Calculated properties

1. KBaFeRu3As4 (space group Pmm2): r²SCAN formation energy from the elements -0.6 eV per atom
2. SnGe3O8 (space group Immm): r²SCAN elastic shear modulus 125 GPa, E-modulus 319 GPa
3. NaBaOsReO6 (space group F-43m): HSE06 formation energy from the elements -1.7 eV per atom
4. NbCr2GaC2 (space group P63/mmc): r²SCAN total magnetic moment per atom 0.7 μB per atom
5. La2Co4Cu5Ag (space group C2/m): r²SCAN B_0 105 GPa
6. WMn5Al6Si6 (space group P4mm): r²SCAN formation energy from the elements -0.3 eV per atom
7. UTi (space group Pmma), (106) surface: PBEsol work function Φ 4.0 eV
8. Ca5P8 (space group C2/m): diffusion Monte Carlo on cohesion (with LDA's fixed nodes) DMC cohesive energy 3.75 eV per atom